Calculated properties

Co (No. 225) was studied in LDA, where its magnetic moment equals 1.59 μB per atom. In the lab, it shows a saturation moment per atom of 1.7 μB (close-packed cubic). Ag4Zn3 (I4/mmm) was studied in r2SCAN, where its N(E) within ~0.2 eV of EF equals 0.236 states/eV per atom. MnFeZn2 (No. 139) (at a pressure of 3 GPa) was studied in OFR2, where its magnetic moment equals 1.33 μB per atom. Lu2ZnNi2 (No. 71) was studied in r2SCAN, where its lattice constant a equals 4.129 Å, its cell length b equals 5.264 Å, its c lattice constant equals 7.874 Å, its mass density equals 10.34 g/cc, its mean nearest-neighbour distance equals 2.562 Å and its minimum distance from Lu to its nearest neighbors equals 2.740 Å. Within PBEsol, Na3ScF6 (Fm-3m) is found to have a median of the energy distribution of optical transitions of 11.16 eV. ZrNbZn6 (No. 38) was studied in MACE-MPA-0 (machine-learned potential), where its bulk elastic modulus equals 143 GPa. Within PBE0, tetragonal zircon BiVO4 (No. 141) (+1.2% biaxial strain parallel to (001)) is found to have a computed direct gap Eg,dir of 4.589 eV. La2Fe17 (No. 166) (+2% biaxial strain parallel to (0001)) was studied in PBEsol (remark: doubtful: the average over energy may be far from the value at the Fermi level itself, and can even change the other way), where its N(E) within ~0.4 eV of EF equals 1.384 states/eV per atom. Within PET-OMat-S (machine-learned potential), MoIrCu2Al2 (No. 42) is found to have a bulk elastic modulus of 167 GPa. Within LDA, C2Br3N (P21/c) (at 1.5 GPa) is found to have a conduction-band effective mass of 2.56 mₑ. Within PET-OMat-S (machine-learned potential), MnPt6Ni5 (No. 71) is found to have a bulk elastic modulus of 163 GPa. NaPdSb (No. 194) was studied in MS1 (remark: doubtful: it includes the strain energy of another functional's geometry), where its E_form equals -0.44 eV atom⁻¹.